We ran HISS on a Ta dopant on a Co site in full-Heusler Co₂MnSi (1 of 16 replaced) (remark: doubtful: the average over energy may be far from the value at the Fermi level itself, and can even change the other way) and found that its spin polarization P close to the Fermi level is 10.71 %.
We ran PET-MAD-S 1.6 (machine-learned potential) on a neutral Sc-site vacancy (4-fold site) in Sc₃Si₂ (space group P4/mbm) (supercell of 30 atoms, under scandium-rich conditions) and found that its ΔEf is 2.26 eV.
We ran DFT-r2SCAN on RhCo₃Ir₂ (space group Pmm2) and found that its net spin moment is 1.08 μB/atom.
We ran DFT (LDA) on the GaCo₃Fe₂(10-10) surface (space group P-3m1) (3.4 Å slab) and found that its calculated electronic band gap is 0.00 eV.
When the Au₂LaCa₂(100) surface (space group P4/mbm) (11.8 Å slab) is calculated with DFT-PBEsol (remark: doubtful), the density of states N(E) averaged over approximately EF ± 0.2 eV is 0.773 states/eV per atom.
When Y2Se3S (space group P1) is calculated with DFT-r2SCAN, the atomic volume is 25.7 Å^3/atom.
When AgRbF₂ (space group R-3m) is calculated with DFT-PBEsol, the atomic volume is 24.9 Å^3/atom.
We ran DFT (LDA) on N substituting for O (4-fold site) in Zn2SiO4 (space group P-3m1) (12.5% N) and found that its total spin moment ms of the cell is 1 μB and its maximum spin magnetic moment on a single atom is 0.197 μB.
When BeZn4Te5 (space group R3m) is calculated with PBEsol+D3(BJ), the calculated max. energy gap near EF is 1.414 eV and the calculated energy separation between the highest filled and lowest empty states is 1.414 eV.
When an O dopant on a N site (site 1 of 6) in Zr₄Hf₃CN₆ (space group P1) (1 of 12 replaced) is calculated with mBEEF, the density of states N(E) averaged over approximately EF ± 0.4 eV is 0.289 states/eV per atom.
We ran SevenNet-0 (machine-learned potential) on Ru₄CaBa₃O₁₂ (space group Amm2) and found that its transverse sound velocity vt of the polycrystalline aggregate is 2.698 km/s and its Debye temperature ΘD from the average sound velocity is 382.8 K.
When a neutral In-site vacancy (12-fold site) in In₇Pt₂Ca (space group I4/mmm) (30-atom host supercell) is calculated with DFT-PBEsol, the density of states N(E) averaged over approximately EF ± 0.4 eV is 0.426 states/eV per atom.
When Mn₄WNb₅ (space group P4/mmm) is calculated with DFT-PBEsol, the atomic volume is 14.5 Å^3/atom.
We ran DFT-r2SCAN on a neutral Mo-site vacancy (site 2 of 3) in a sheet of Mo₃NbS₈ (36-atom supercell, elemental reference states) and found that its ΔEf is 7.33 eV.
We ran DFT-PBEsol on InAu₅Pd₆ (space group Immm) (remark: without LO-TO splitting) and found that its top zone-centre optical mode is 195 1/cm.
When the (100) surface of TiRuO3 (space group P21/m) (10.4 Å film) is calculated with DFT-r2SCAN, the calculated electronic band gap is 0.21 eV.
We ran DFT-HSE06 on the RhIrW(010) surface (space group P2₁/m) (4.3 Å slab) and found that its density of states N(E) averaged over approximately EF ± 0.2 eV is 0.615 states/eV per atom.
When the (100) surface of V4WRu (space group Cmmm) (4.2 Å film) is calculated with DFT-PBEsol, the density of states N(E) averaged over approximately EF ± 0.2 eV is 1.353 states/eV per atom.
When a Fe dopant on a Si site in trichromium silicide (Cr₃Si) (space group Pm-3n) (1 of 8 replaced) is calculated with DFT-r2SCAN, the density of states N(E) averaged over approximately EF ± 0.4 eV is 0.672 states/eV per atom, the spin polarization P close to the Fermi level is -2.71 %, the total spin moment ms of the cell is 3.093 μB and the maximum spin magnetic moment on a single atom is 2.528 μB.
When RuLa₂Si (space group R3m) is calculated with PBEsol+DMFT, the maximum long-time d-shell magnetic moment in the paramagnetic phase is 0.099 μB, the maximum equal-time d-shell moment is 1.479 μB and the quasiparticle mass enhancement is 1.040.
We ran DFT-PBEsol on the PtHf₂Ge₂(010) surface (space group C2/m) (6.1 Å slab) and found that its surface energy per unit area is 2.00 J/m^2.
We ran DFT (LDA) on the IrCs₂Cl₄Br₂(100) surface (space group I4/mmm) (3.7 Å slab) and found that its calculated electronic band gap is 0.00 eV.
We ran r2SCAN+D3(BJ) on a Ta dopant on a Cu site (site 2 of 2) in ZnCu₂GeTe₄ (space group I-4) (1 of 8 replaced) (remark: doubtful: the cell isn't fully relaxed) and found that its energy of substitution is 2.14 eV.
We ran M06 on Cs2AuP (space group Cmcm) and found that its calculated electronic band gap is 2.05 eV.